First-principles data

Crystal; Symmetry; Case; Method; Volume [Å³/atom]
LaInCu2O4; P-3m1; -; DFT-PBEsol; 15.9
W3NbMo2Ru3Ni3; P-1; -; DFT-HSE06; 13.8
La2CdSi; Fm-3m; -; DFT-PBEsol; 26.2
ZnSnSbBi; R3m; -; PET-OMat-S (machine-learned potential); 34.6
NaLiMgSe2; I-4m2; -; DFT-HSE06; 23.2
PdRh2Zn; I-4m2; -; DFT-PBEsol; 13.6
tricopper silicide; P4/mmm; -; DFT-HSE06; 12.0
Na2CuAg3Cl6; C2; -; DFT-r2SCAN; 25.7
PdAl; P213; -; DFT (LDA); 13.9
Li2InScSe3S; P1; -; PET-MAD-S 1.6 (machine-learned potential); 25.5
ordered Mg0.8Zn0.2O; I4/m; +1.5% biaxial strain parallel to (100); DFT-r2SCAN; 9.5
Na2MnSnS4; I-4; +2% biaxial strain parallel to (001); DFT-r2SCAN; 25.2